Calculated properties

Within PBEsol (partly with r²SCAN force constants) + T-matrix and Boltzmann transport, the P_i defect in cubic magnesium oxide [No. 225] (defect charge -1, concentration 1e20 cm⁻³, carrier-phonon scattering not included) (remark: the same calculation in r2SCAN missed its lab check on dopants that give free carriers; the defect's scattering is probably a little low) is found to have a lattice thermal conductivity κ_L at 300 K for a boundary mean free path of 20 nm of 13.5 W m-1 K-1, a lattice thermal conductivity κ_L at 300 K for a boundary mean free path of 100 nm of 19.0 W m-1 K-1 and a lattice thermal conductivity κ_L at 300 K for a boundary mean free path of 1000 nm of 24.5 W m-1 K-1. Within r2SCAN, cubic niobium nitride [No. 225] (under equibiaxial tensile strain in the (100) plane, relaxed along the normal) (remark: in r2SCAN the structure is unstable, or nearly so, even before it's strained) is found to have an initial slope of the equibiaxial stress–strain curve of 777 GPa. A Ti atom (in C9H21O3Ti; bonded to 3 O, and to 2 O of the surface) of reacted Ti(OiPr)4 (split into C9H21O3Ti (on O and Zr) and C3H7O (on Zr)) on bare, unpassivated (-111) surface of the monoclinic polymorph of ZrO2 (coverage = 0.56/nm2) was studied in r²SCAN ΔSCF on r²SCAN+rVV10 geometries (remark: its lab check passed, but had no case like this; its calibration, in a metal, may not carry over; other products may be lower; less sure, as electrons probably drifted into a level that the hole pulls down; less sure for a transition metal in a compound), where its Ti 2p3/2 binding energy (referenced to the vacuum level of the adsorbate-free surface, calibrated to one measured line) equals 462.63 eV. The band of the symmetric C-H stretch of CH2 bonded to C and N (the higher in wavenumber of 2 such; one mode per cell) at the reacting site before the step (O)2Hf(NEtMe)2* + H2O → (O)2Hf(NEtMe)(OH)* + HNEtMe (earlier: Hf(NEtMe)4 binds at O-H and loses NEtMe as HNEtMe, then the grafted group loses NEtMe as HNEtMe to another O-H) on amorphous SiO2 with 4.1 OH per nm² (1.5 nm² cell) was studied in PBEsol (remark: one small patch, and a learned potential made the glass), where its average length of the stretching bonds equals 1.110 Å. Within r²SCAN+rVV10 on r²SCAN geometries, (001) cleavage through a layer of substitutional Si on Mo sites in tetragonal molybdenum disilicide [No. 139] (C11b structure, 2.44 Si/nm² or 1 Si per 4 primitive surface cells, neutral cell, separation across a 1.33 Å gap, both halves Si-terminated) (remark: not checked against measurements) is found to have a change in relaxed cleavage energy per silicon atom (energy of segregation from the crystal to the cleaved surface, negative means embrittlement) of -2.95 eV, a relaxed (W_sep − W_sep,pure)/W_sep,pure of -21.0 % and a relaxed work of separation W_sep (both surfaces combined) of 4.32 J m⁻². a bilayer of GaSe-type GaInS2 (S-In-Ga-S from the bottom) on ZrS2 in AbC BaaB stacking (sites labeled bottom to top, uppercase for anions and lowercase for cations, strained to the same lattice parameter) was studied in HSE06 on r²SCAN+rVV10 geometries (remark: not checked against measurements), where its VBM energy at 0.24 of the way from Γ to K, with the vacuum level above the slab set to zero equals -6.578 eV, its layer-resolved VBM weight (layer 1, numbered bottom to top) equals 24 %, its layer-resolved VBM weight (layer 2, numbered bottom to top) equals 76 %, its vacuum-aligned CBM at M (top-side vacuum reference) equals -4.670 eV, its fraction of the CBM probability density in layer 1 from the bottom equals 99 % and its fraction of the CBM probability density in layer 2 from the bottom equals 1 %. Within PBEsol ΔSCF on r²SCAN+rVV10 geometries, a surface Zn atom (bonded to 3 O, and to O of the adsorbate; 0.1 Å above the adsorbate-free surface's top heavy atom) beside reacted MoO2Cl2 (split into ClMoO2 (on O and Zn) and Cl (on Zn)) on pristine wurtzite ZnO(10-10) (coverage = 0.75/nm2) (remark: its lab check passed, but had no case like this; other products may be lower) is found to have a ΔE_B(Zn 2p3/2) relative to the substrate line of 0.40 eV. gaseous AsMe2(NEt2) (name: (diethylamino)dimethylarsine) was studied in binary-encounter-Bethe (BEB) theory on G0W0 levels//ωB97X-D3(BJ) (remark: this method missed its lab check), where its total electron-impact ionization cross section at the peak equals 25.4 Å². Within PBEsol ΔSCF on HSE06 geometries, an added O atom (bonded to 1 Si at 1.60 Å and 1 Hf at 2.08 Å with an angle of 162°; 0.6 Å into the amorphous HfO2 from the interface) at a Si dangling bond (backed by three Si) with added O (charge -1; 0.1 Å into the amorphous HfO2 from the interface) in a stack of HfO2 on Si(001) (remark: atoms' shifts narrowly missed their lab check; one small model of the interface) is found to have an O 1s XPS peak shift toward higher binding energy from the average position inside the amorphous HfO2 before the defect is introduced of -0.99 eV, an initial-state part of ΔE_B(O 1s) w.r.t. the mean E_B of interior sites in amorphous HfO2 with the defect absent of -0.80 eV and an O 1s CLS, screening part (ref. mean line inside defect-free a-HfO2) of -0.19 eV. Interstitial F in zinc-blende AlAs [F-43m] (charge -1) was studied in PBEsol (partly with r²SCAN force constants) + T-matrix (remark: not checked against measurements; the defect's scattering is probably a little low; a charged defect's resonance can depend on the cell's size), where its lowest frequency of resonant phonon scattering, identified from phase shifts, sharp or broad equals 1.8 THz. Within r²SCAN+rVV10, the removal of one surface atom as TiF4(g) on fluorinated anatase TiO2(101), with 5.2 terminal F and 5.2 bridging F per nm², after replacing 0.9 O per nm² by 2 F each (1.16 nm² cell) (remark: not checked against measurements; a rebuilt layer, which a real surface needn't reach; an upper bound) is found to have an E_removal (easiest site found, any ligands from the surface) of 2.11 eV. The reaction B(C2H5)3(g) + H* → B(C2H5)2* + C2H6(g) (exchange with a surface group; the molecule's C atom bonds to the surface group's H atom, and the rest of the molecule stays on the surface) at a surface Al atom on H-covered AlN(0001) (H on three top atoms in four, 1.00 nm² cell) was studied in r²SCAN+rVV10, where its TS bond length of the new C-H bond equals 1.40 Å, its TS bond length of the scissile B-C bond equals 1.96 Å, its TS bond length of the scissile Al-H bond equals 2.37 Å and its lower bound on the imaginary frequency of the transition state equals 821 cm-1. The Ir_Li defect in ferroelectric lithium niobate [No. 161] was studied in DD-RSH-CAM, where its minimum Ir–O interatomic distance in charge state +6 equals 1.82 Å, its Ir displacement from the ideal lattice site, charge state +6 equals 0.30 Å, its minimum Ir–O interatomic distance in charge state +5 equals 1.87 Å, its Ir displacement from the ideal lattice site, charge state +5 equals 0.22 Å, its minimum Ir–O interatomic distance in charge state +4 equals 1.85 Å and its Ir displacement from the ideal lattice site, charge state +4 equals 0.25 Å. Within r²SCAN on HSE06 geometries, the Rh_Si defect in 4H-silicon carbide (4H polytype, charge -1, spin 1, on the hexagonal site of Si, about Cs symmetry, nucleus: Si with 4 C at 1.85 to 1.89 Å, 3.08 Å from the atom with the most spin, mean of 2 alike) (remark: the ground state is unsure) is found to have a net spin within the atom's Voronoi cell of 0.029 electrons. the reaction RhH(CO)4* → Rh(CO)4* + H* on Rh(111) precovered with 7.9 CO per nm² (1.01 nm² cell) was studied in RPBE//rev-vdW-DF2 (remark: a bond is so stretched that an adsorbate may be little more than its pieces; a ligand is bound by another atom than usual; a pose with a barely broken bond is lower; an adsorbed state may be short-lived; only an estimate, as no saddle converged), where its transition-state energy relative to the adsorbed reactant equals 0.06 eV. Within HSE06-D3(BJ)//r²SCAN+rVV10, the ligand transfer F* + In(CH3)3 → CH3* + InF(CH3)2, which hands CH3 to a top Li atom (originally bonded to 5 F) on LiF(100) surface (surface unit cell of 1.18 nm²) (remark: r2SCAN+rVV10 missed its lab check on barriers; no saddle was found; the ligand ends on another atom) is found to have a reaction barrier with respect to the adsorbed reactant of 3.23 eV. The reaction Si-O + H2 → Si-H + H-O of one molecule with one Si-O bond in amorphous Zn2SiO4 (at one 1.62 Å bond picked for a low transition state, with the attacked Si bonded to 4 O, and the leaving O to 1 Si and 2 Zn at angles of 120° and 141° to the bond) was studied in PBE0-D3(BJ) on r²SCAN+rVV10 geometries (remark: not checked against measurements; a learned potential made the glass; the search is unsure in glasses with a metal), where its initial-state energy (molecule next to the bond) referenced to the free gas and the bare glass equals 0.38 eV. Within BEEF-vdW on rescaled rev-vdW-DF2 geometries, the Si-terminated ZrSi2(021) surface with one Si atom at 5.3 Å depth replaced by As (c < a < b setting) (remark: the same calculation in rev-vdW-DF2 missed its lab check on pure metals) is found to have an E_form(As_Si) with respect to AsH3(g) − 3/2 H2(g) and solid Si of -0.79 eV. Within HSE06, Ca on Al's site next to Si on Al's site in alpha-Al2O3 [R-3c] (charge +2, spin 1, about C1 symmetry, nucleus: O with 3 Al at 1.86 to 1.93 Å and 1 Ca at 2.14 Å, 2.15 Å from the atom with the most spin) is found to have a ¹⁷O Fermi contact term of -32.2 MHz, a ¹⁷O dipolar hyperfine coupling T (A∥ = a_iso + 2T) of -31.8 MHz, a ¹⁷O quadrupolar coupling constant C_Q of -5.71 MHz, an electric field gradient asymmetry parameter of 0.31, a net spin within the atom's Voronoi cell of 0.378 electrons and a s contribution to the site's PAW-sphere spin magnetisation of 0.010 electrons. the polar Pca2₁ phase of Hf0.5Zr0.5O2 with 3.12 cat.% Ba and compensating vacancies on 1.56% of O sites (film orientation (001), biaxial strain -3%, one Zr16Hf15BaO63 SQS, switching path: uniform, via Pbcm, oxygen through the cation planes) was studied in LDA (remark: not checked against measurements), where its ferroelectric switching energy barrier equals 106.6 meV per formula unit, its E_reversed − E_initial (dopants fixed in place) equals 0.3 meV per formula unit and its half the switched polarization along c equals 62.8 μC/cm². the aqueous cleavage of the Si-N bond of Si(CH3)(NH2)2-NHSiH3 (a cluster model of SiCN) by HF with HCl (3 further explicit waters, etchant at 1 mol/L, its parts already together, associative path) was studied in r²SCAN-D4/SMD//B3LYP-D4 (remark: this method missed its lab check; no saddle was found, so a constrained structure stands in for it), where its G_rel of the 4th TS (Si–N bond-breaking step, 25 °C, separated reactants as reference) equals -68.5 kJ/mol. Within HSE06, an interfacial N dangling bond backed by three Ga, with H added, in HfO2/GaN(0001) (1.3 Å inside GaN from interface 2, HfO2/GaN on the (000-1) N face) (remark: one site in one model; a lower structure may be missing; not checked against measurements) is found to have an E_bind of H (isolated-atom reference, positive = stable against loss of the atom), same charge 0 with and without the atom of 4.60 eV, a binding energy with respect to free atomic hydrogen (positive if favorable) for a Fermi level at the GaN valence band edge of 4.60 eV, a hydrogen binding energy referenced to the isolated atom (Fermi energy at the center of the GaN bandgap, positive if favorable) of 4.14 eV and an E_bind(H) (isolated-atom reference, exothermic positive, E_F = E_CBM of GaN) of 2.53 eV. Within r²SCAN+rVV10, a perovskite CaTiO3/CaZrO3 (111) superlattice (2 then 2 cation planes per repeat, zero-stress cell, Pc (No. 7)) (remark: not checked against measurements) is found to have a largest oxygen shift from the ideal position of 0.69 Å. Within HSE06, the F_i-H_i complex in bixbyite indium oxide (total spin moment of 1 μB in the +1 charge state and 0 μB in the 0 charge state) is found to have a mass-weighted structural difference ΔQ = (Σ m_i ΔR_i²)^½ between charge states +1 and 0 of 3.07 amu^½ Å and a largest single-atom relaxation between charge states +1 and 0 of 0.16 Å. Within TASK on r²SCAN geometries, P6_3mc GaN with a substitutional In_Ga concentration of 6.1×10²⁰ cm⁻³ (1.39% of Ga sites) (neutral dopants arranged periodically, fixed undoped r2SCAN cell, without spin-orbit interaction) (remark: not checked against measurements) is found to have an electron–dopant scattering potential (rms matrix element × cell volume) for states 0.40 Å⁻¹ apart and 0.65 eV from the band edge of 48 eV Å³. A surface Ru atom (bonded to 6 Al and 4 Ru, and to 3 C of the adsorbate; 0.4 Å above the adsorbate-free surface's top heavy atom) beside intact adsorbed (2,4-dimethylpentadienyl)(ethylcyclopentadienyl)ruthenium on clean RuAl(110) surface (coverage = 1.00/nm2) was studied in r²SCAN ΔSCF on r²SCAN+rVV10 geometries (remark: its lab check passed, but had no case like this; partly dissociated, with a bond stretched by over 18%; its calibration, in a metal, may not carry over), where its Ru 3d5/2 BE (vs. E_F, one-point calibration to experiment) equals 279.44 eV. Within HISS, P on In's site in zinc-blende InP [F-43m] (net spin 1 μB at charge +1 and 0 μB at charge 0, in a metastable form at charge 0) (remark: such values missed their lab check) is found to have an emission FWHM at 0 K for hole capture in charge state 0 of 0.15 eV. A Zn atom (neighbours O at 1.93, 2.03, 2.09 and 2.09 Å; H at 1.74 Å; nearest metal Zn at 3.04 Å; 1.74 Å from the defect) at interstitial H (charge -1; as H on metal; nearest metals Zn at 1.7 Å, In at 1.8 Å, Zn at 2.7 Å, Zn at 2.8 Å and Zn at 3.0 Å) in In-Ga-Zn oxide (amorphous, 2:1:3 metal atomic ratio) was studied in r²SCAN ΔSCF (remark: not checked against measurements; a learned potential made the glass; usually not the lowest form at this charge; includes a lasting rearrangement of the glass; without the cell's charged background, about 0.2 eV higher per unit of positive charge), where its Zn 2p binding energy relative to the average for zinc in the defect-free film equals -0.52 eV. An O atom (bonded to 2 In and 2 Zn; 2.49 Å from the defect) at interstitial H (charge +1; as a hydroxyl; nearest metals Zn at 2.3 Å, Zn at 2.5 Å, In at 2.6 Å, In at 2.8 Å and In at 2.8 Å) in In-Ga-Zn oxide (amorphous, 3:1:1 metal atomic ratio) was studied in HSE06 on r²SCAN geometries (remark: such values missed their lab check; a learned potential made the glass; includes a lasting rearrangement of the glass), where its oxygen-17 quadrupolar coupling C_Q equals 3.44 MHz. The Mn_Al defect in cubic Al1 Ga3 P4 [No. 215] (alloy with an ordered atomic arrangement) was studied in r²SCAN with HSE06 band edges (remark: such peaks were too low in GaN; this method missed its lab check on levels), where its PL band maximum ħω_max for radiative capture of a CBM electron in charge state 0 equals 1.36 eV. A Ga atom (neighbours O at 1.86, 1.86, 1.87 and 1.90 Å; nearest metal Zn at 2.76 Å; 1.98 Å from the defect) at an O vacancy (charge +2; the missing O was bonded to 2 Ga and 1 Zn; nearest metals Ga at 2.0 Å, Zn at 2.5 Å, Zn at 3.1 Å, Ga at 3.2 Å and Zn at 3.4 Å) in In-Ga-Zn oxide (amorphous, 1:3:6 metal atomic ratio) was studied in LAK ΔSCF on r²SCAN geometries (remark: not checked against measurements; a learned potential made the glass; includes a lasting rearrangement of the glass; without the cell's charged background, about 0.2 eV higher per unit of positive charge), where its Ga 2p binding energy relative to the average for gallium in the defect-free film equals 0.60 eV. Within RPBE on r²SCAN geometries, rhodium diffusing by the vacancy mechanism in cubic tungsten [No. 223] (occupying the W lattice site, associated with a missing W atom) (remark: not checked against measurements) is found to have an E_m (3D) of 3.13 eV, a peak energy of the highest impurity–vacancy exchange step, measured from the most strongly bound impurity–vacancy pair of 2.76 eV and an E_b(solute–vacancy), with E_b > 0 for attraction of 0.27 eV.